Mg2Pd3Sn (P-3m1) by r2SCAN meta-GGA => ΔHf -0.7 eV/atom
Y5IrRhO12 (C2) by r2SCAN meta-GGA (remark: doubtful) => cell volume per atom 13 Å³/atom